crystal & case & theory & remark & result \\
\hline
reaction Ru(dmbd)(CO)3* + O* → Ru(CO)3* + CH3C(CH2)C(CH3)CH2O* on Ru(10-15) precovered with 5.9 O per nm² & 1.69 nm² cell, dmbd: 2,3-dimethylbutadiene & RPBE//rev-vdW-DF2 & the layer rearranges into a higher form than its reference, and a lower one may exist; the search may have missed a lower arrangement of the layer; only an estimate, as no saddle converged & transition-state energy relative to the separately adsorbed reactants 1.31 eV \\
ZrF2* + H* → ZrF* + HF* step on Al-terminated ZrAl3(110) with the D0₂₃ structure & - & RPBE//rev-vdW-DF2 & the saddle is only one stage's, and another may be higher; DFT didn't follow the whole path & transition-state energy relative to the separately adsorbed reactants 2.20 eV \\
reaction Rh(acac)(cod)* + O* → Rh(CH3C(O)CHC(CH2)O)(cod)* + OH* on Rh(211) precovered with 7.9 O per nm² & 1.78 nm² cell, acac: acetylacetonate, cod: 1,5-cyclooctadiene & RPBE//rev-vdW-DF2 & the surface itself rearranges; the layer rearranges into a higher form than its reference, and a lower one may exist; the barrier may be too high, as the path starts above the reactants' lowest state & transition-state energy relative to the separately adsorbed reactants 2.46 eV \\
the reaction H2O* + Cl* → HCl* + OH* on Mo(110) precovered with 8.9 Cl per nm² & 1.12 nm² cell & optB88-vdW//rev-vdW-DF2 & the same calculation in rev-vdW-DF2 missed its lab check on clean surfaces' barriers; the layer rearranges into a higher form than its reference, and a lower one may exist & transition-state energy relative to the separately adsorbed reactants 0.55 eV; reverse activation energy relative to the separately adsorbed products 0.76 eV \\
reaction CHCHCCHO* + O* → CHCHCCO* + OH* on the Ir(100) surface & - & optB88-vdW//rev-vdW-DF2 & the same calculation in rev-vdW-DF2 missed its lab check & transition-state energy relative to the separately adsorbed reactants 1.46 eV \\
MoF6 + SiH3 → MoF5 + SiH3F reaction with all species adsorbed on Si-terminated Mo5Si3(110) & - & r2SCAN+rVV10//rev-vdW-DF2 & the same calculation in rev-vdW-DF2 missed its lab check; a lower path, on which other bonds change too, may exist; further bonds break past the saddle & transition-state energy relative to the separately adsorbed reactants 1.70 eV \\